DFT results

Task: estimate the r²SCAN+rVV10 result for the reaction ZrCp(NMe2)3 → Zr(C5H5)(NMe2)2* + NMe2* (dissociative adsorption) on bare (10-10) surface of wurtzite ZnO (1.34 nm² surface cell).
Answer: length of the new Zr-O bond in the product 2.17 Å and length of the new N-Zn bond in the product 1.92 Å